Within ωB97X-D3(BJ), the gas-phase reaction C6H5NH2 + cyclo[OSiH2OSiH2OSiH2OSiH2] → C6H5NHSiH2OSiH2OSiH2OSiH2OH (second reactant: a molecular model of a siloxane ring of four Si; surface modeled: silica) is found to have a Hirshfeld partial charge on Si at the reaction center of the product of 0.45 e.